We ran LDA on Bi substituting for Sb in Cu3SbTe4 (space group Pmn21) (1 in 4) (remark: doubtful: it includes the strain energy of another functional's geometry) and found that its substitution energy is -0.06 eV.

When a substitutional Sr impurity at the Bi site (Sr_Bi) (site 3 of 3) in tsumoite (BiTe) (1/18 substitution) is calculated with r2SCAN+D3(BJ) (remark: doubtful), the substitution energy is -0.84 eV.

When a substitutional Ag impurity at the Al site (Ag_Al) in tetragonal Pt3Al (space group P4/mbm) (1/8 substitution) is calculated with HSE06 (remark: doubtful), the substitution energy is 3.89 eV.

When Cr substituting for V in VSnS2Se2 (space group P-3m1) (1 in 4) is calculated with MS0 (remark: doubtful: it includes the strain energy of another functional's geometry), the substitution energy is 0.53 eV.

When a substitutional Nb impurity at the Ta site (Nb_Ta) (next to 6 Ir, 5 Si and 4 Ta) in monoclinic ZrTa3Ir4Si4 (space group Pm) (1/6 substitution) is calculated with r2SCAN, the substitution energy is -0.19 eV.

We ran r2SCAN on a substitutional Sn impurity at the In site (Sn_In) (site 2 of 2) in monoclinic In2GaAl3P6 (space group Pm) (1/4 substitution) and found that its substitution energy is 1.53 eV.

When Fe substituting for Mn in Na2MnTeO6 (space group R3) (1 in 4) is calculated with PBEsol, the substitution energy is 1.57 eV.

We ran PBEsol on a substitutional Co impurity at the Ir site (Co_Ir) in cubic TiIrCuAl (space group F-43m) (1/8 substitution) and found that its substitution energy is 0.97 eV.